[r2SCAN+rVV10] hexagonal La(0001) on a monoclinic Cu2SiSe3(010) substrate (remark: this method failed a lab check: work of separation): work of separation = 2.55 J/m²